DFT results

Q: What does r²SCAN give for an N dangling bond (backed by two Ga and one Al) with S in place of the N near the interface of Al2O3 on Al0.25Ga0.75N(0001) (1.3 Å deep in Al0.25Ga0.75N, interface 2, N-face (000-1) Al0.25Ga0.75N/Al2O3) (remark: one site in one model; shallow levels aren't counted)?
A: The stable charge across the gap of Al0.25Ga0.75N is 0.00 e.